GGA-PBE gives Si3As4 (P-43m) a bulk modulus of 58 GPa.

RPBE predicts that AgCo (P-6m2) has a bulk modulus of 111 GPa.

GGA-PBE gives Ga4AlAs5 (R3m) a bulk modulus of 62 GPa.

GGA-PBEsol predicts that WGeSi (I4mm) has a bulk modulus of 213 GPa.

PET-OMat-S (machine-learned potential) predicts that HfVO4 (Pmc21) has a bulk modulus of 77 GPa.

PET-MAD-S 1.6+D3(BJ) (machine-learned potential) predicts that ordered ZrBr1.5Cl2.5 (P1) has a bulk modulus of 12 GPa.

PET-MAD-S 1.6 (machine-learned potential) predicts that ordered SnTe0.5Se0.5 (P4/mmm) has a bulk modulus of 43 GPa.

PBE+D3(BJ) predicts that Cd4S3O (P-43m) has a bulk modulus of 66 GPa.